Computed values

Formula, Case, Functional, Remark, Result
"O/TiN(111) (1 ML in bulk-continuation N sites, 1/3 of the O present as OH)", "Cl atom (bonded to Mo, and to Ti of the surface; accepting an H bond from O; one of 2 alike) of intact adsorbed MoCl5, coverage 1.08 per nm²", PBEsol ΔSCF on r²SCAN+rVV10 geometries, not checked against measurements; an idealized termination; may be in another magnetic state; a bond of the surface opens, "core-level Cl 2p3/2 binding-energy shift (relative to Cl bonded to H in gaseous HCl, after adding the adsorbate-free surface's work function) -5.85 eV"
hydroxylated (-111) surface of monoclinic ZrO₂ with 4.5 bridging OH groups per nm², "band of the O-H stretch of OH bonded to two Zr (the higher in wavenumber of 2 such; one mode per cell) at the reacting site after the step O-H* + HfCl4 → O-HfCl3* + HCl, 1.3 nm² cell", PBEsol, the product may have lower forms, mean length of the stretching bonds 0.976 Å
gaseous AlCl(PH3), name: chloro(phosphine)aluminium, ωB97M-V//ωB97X-D3(BJ), -, Al 3s share of the orbital emptied by vertical ionization 56 %; Cl 3p share of the orbital emptied by vertical ionization 16 %; Al 3p share of the orbital emptied by vertical ionization 13 %; P 3p share of the orbital emptied by vertical ionization 8 %; root-mean-square radius of the orbital emptied by vertical ionization 2.1 Å
atomic Si adsorbed on Si-terminated tetragonal MoSi2(112), -, RPBE//rev-vdW-DF2, the same calculation in rev-vdW-DF2 missed its lab check, formation energy (against SiH4(g) and H2(g)) 0.02 eV
gaseous BH(PH3), name: hydrido(phosphine)boron, ωB97X-D3(BJ), -, Hirshfeld charge on the B atom -0.18 e; Hirshfeld charge on the lone H on the central B -0.06 e; Hirshfeld charge on the phosphine ligand 0.24 e; Hirshfeld spin population on the B atom 1.31; Hirshfeld spin population on the lone H on the central B 0.08; Hirshfeld spin population on the phosphine ligand 0.61
amorphous Al₂O₃ surface with an OH density of 7.2 nm⁻², "reaction O-H* + Hf(NMe2)4 → O-Hf(NMe2)3* + HNMe2 (Hf(NMe2)4 = tetrakis(dimethylamido)hafnium) at a full inhibitor layer of (dimethylamino)trimethylsilane (bound by SiMe3(NMe2) + H* → SiC3H9* + C2H7N; 2.7 per nm²), 1.11 nm² cell, gas at 10 Pa", transition-state theory on rev-vdW-DF2//r²SCAN+rVV10, not checked against measurements; one patch of a glass that a learned potential made; the slab has a lower form; with estimated vibrations, "log10 of the net rate per site in s⁻¹, ignoring competing reactions (150 °C) -22.4; log10 of the net rate per site in s⁻¹, ignoring competing reactions (250 °C) -19.2; log10 of the net rate per site in s⁻¹, ignoring competing reactions (350 °C) -16.9"
bare wurtzite ZnO(10-10), "etch step HF(g) → F (on 1 Zn) + H (on 1 O) (HF splitting its H-F bond, starting over Zn and O), 1.34 nm² cell", RPBE//r²SCAN+rVV10, not checked against measurements, reaction energy (from the separated reactants to the product) -1.10 eV
elementary step cyclo[C(CHC)CHCHCHCHCH]* + O* -> cyclo[C(CHC)CHCCHCHCH]* + OH* on the Ru(10-11) surface, -, optB88-vdW//rev-vdW-DF2, "the same calculation in rev-vdW-DF2 missed its lab check; close to its periodic image, so may depend on the cell's size", activation barrier from the separately adsorbed reactants 1.90 eV
sodium–iridium neutral-atom pair in isolation, "lowest electronic state found, classical scattering by the repulsive part of the potential, by centre-of-mass energy", scalar-relativistic MP2, not checked against measurements, momentum-transfer cross section (at 100 eV) 3.60 Å²; momentum-transfer cross section (at 300 eV) 2.20 Å²; momentum-transfer cross section (at 1000 eV) 1.13 Å²
"slab model of the orthorhombic Pca21 Hf₀.₅Zr₀.₅O₂ (010) surface (free-standing, 6 cation layers)", "polar axis c, Hf and Zr in alternate planes, with 2 H2O taken up on each face per 27 Å² cell", HSE06 on r²SCAN+rVV10 geometries, not checked against measurements; sensitive to the arrangement of H; the k-mesh can miss a band edge, "electron affinity (from the bulk band edge, mean of both faces) 2.09 eV"
TiN(001)/monoclinic HfO₂(010)/TiN(001) capacitor with excess oxygen (3.7 atoms/nm²), "interstitial H (2.7 Å into the electrode from the electrode's outer plane; nearest its centre are H at 0.0 Å, N at 1.0 Å and Ti at 1.9 Å) in a stack", PBEsol on r²SCAN geometries, atoms' shifts narrowly missed their lab check; one small model of the interface, "initial-state Ti 2p binding-energy shift caused by the defect (one atom 2.8 Å from the defect's centre) 0.03 eV; initial-state Ti 2p binding-energy shift caused by the defect (one atom 2.9 Å from the defect's centre) 0.02 eV; initial-state Ti 2p binding-energy shift caused by the defect (one atom 3.0 Å from the defect's centre) 0.12 eV; initial-state N 1s binding-energy shift caused by the defect (mean over 2 atoms 3.1 Å from the defect's centre) 0.03 eV; initial-state N 1s binding-energy shift caused by the defect (mean over 2 atoms 3.2 Å from the defect's centre, the lower in value of 2 sorts there) 0.04 eV; initial-state N 1s binding-energy shift caused by the defect (one atom 3.2 Å from the defect's centre, the higher in value of 2 sorts there) 0.09 eV"
the gas-phase dissociative ionization e⁻ + BCl2(OMe) → BCl2 + OCH3⁺ (rearranged) + 2 e⁻, -, B2GP-PLYP-D3(BJ)//ωB97X-D3(BJ), not checked against measurements, thermochemical threshold energy at 0 K 12.97 eV
amorphous In-Ga-Zn-O (In:Ga:Zn = 3:1:2), "11 O atoms (those within 4 Å of the defect) at an O vacancy holding one H (charge -1; as H on metal; the missing O was bonded to 2 In, 1 Ga and 1 Zn; nearest metals Zn at 1.9 Å, Ga at 2.0 Å, In at 2.1 Å, In at 2.4 Å and Ga at 3.4 Å)", r²SCAN, "not checked against measurements; a learned potential made the glass; it may ionize in a larger cell; metals trap two of the electrons, and in HSE06 such forms are almost never as stable as charge +1; without the cell's charged background, about 0.2 eV higher per unit of positive charge", mean initial-state O 1s binding-energy shift (relative to the same atoms without the defect) 0.12 eV
breakdown of Al(CH₃)₂Cl₂ already adsorbed on Al/Ni-terminated NiAl(110) into Al(CH₃)Cl₂* and CH₃*, -, harmonic transition-state theory on rev-vdW-DF2, "this method missed its lab check on barriers; an earlier saddle may be higher; only an estimate, as no saddle converged", "log10 of the forward rate constant in s⁻¹ (200 °C) 2.5; log10 of the forward rate constant in s⁻¹ (300 °C) 4.2; log10 of the forward rate constant in s⁻¹ (400 °C) 5.3; log10 of the backward rate constant in s⁻¹ (300 °C, per site at unit coverages) 2.5"
gas-phase reaction PtCp2 → PtCp + Cp, -, PBE0-D3(BJ), not checked against measurements, bond dissociation enthalpy at 298 K 325.2 kJ/mol; reaction entropy at 298 K and 1 bar 213 J/(mol K)
reaction Rh(MeCp)(chd)* + H* → Rh(chd)* + MeCpH* on Rh(111), "MeCpH: 1-methylcyclopentadiene, chd: 1,3-cyclohexadiene", rev-vdW-DF2, this method puts whole depositions too far uphill, reaction energy (each species adsorbed separately) -1.54 eV